{"formula": "tetragonal AgY4La", "sg": "P4/mmm, No. 123", "case": "copper-on-silver substitution (Cu_{Ag}), 1 of 4 replaced", "xc": "GGA-PBEsol", "substitution energy [eV]": 0.31}
{"formula": "Y3Sn7", "sg": "Cmmm", "case": "(010) surface, 13.1 Å film", "xc": "MVS", "density of states within about 0.2 eV of the Fermi level [states/eV per atom]": 0.569}
{"formula": "monoclinic SnPt5", "sg": "C2/m, No. 12", "xc": "HSE", "density of states within about 0.4 eV of the Fermi level [states/eV per atom]": 0.573}
{"formula": "Sb2VO5", "sg": "P-1", "case": "Bi substituting for Sb, 1 in 8", "xc": "r²SCAN", "remark": "doubtful", "calculated widest gap near the Fermi level [eV]": 1.547}
{"formula": "MgZr4Cu", "sg": "P4/mmm", "xc": "GGA-PBEsol", "lowest optical phonon at the zone centre (negative if imaginary) [cm⁻¹]": 71.27}
{"formula": "monoclinic Pd8PtSr3", "sg": "C2/m, No. 12", "xc": "r²SCAN", "lattice constant a [Å]": 9.473, "lattice constant b [Å]": 5.468, "lattice constant c [Å]": 9.483}
{"formula": "monoclinic Al5Co2Ti", "sg": "P2/m, No. 10", "xc": "r2SCAN+rVV10", "density of states within about 0.4 eV of the Fermi level [states/eV per atom]": 0.558}
{"formula": "monoclinic SnTiHf2S8", "sg": "C2/m, No. 12", "case": "two-dimensional (2D) nanosheet, 1 layer thick", "xc": "HISS", "mean electron mass [m_e]": 0.37}
{"formula": "orthorhombic NiWSi", "sg": "Pnma, No. 62", "xc": "r²SCAN", "volume [Å³/atom]": 12.5}
{"formula": "tetragonal GaCu2BaS4(100) surface", "sg": "I-42m, No. 121", "case": "9.5 Å slab", "xc": "r²SCAN", "remark": "doubtful: the cell's symmetry or starting geometry may have kept it from a lower structure", "density of states within about 0.2 eV of the Fermi level [states/eV per atom]": 0.642}
{"formula": "orthorhombic Ga3In3S8", "sg": "Imm2, No. 44", "case": "neutral gallium-site vacancy (V_{Ga}) (6-fold site), 28-atom supercell, referenced to the pure elements", "xc": "r2SCAN+SOC", "remark": "doubtful: it includes the strain energy of another functional's geometry", "defect formation energy [eV]": -0.45}
{"formula": "trigonal AlCo2Si2", "sg": "P-3m1, No. 164", "case": "silver-on-cobalt substitution (Ag_{Co}), 1 of 12 replaced", "xc": "rev-vdW-DF2", "density of states within about 0.4 eV of the Fermi level [states/eV per atom]": 0.274}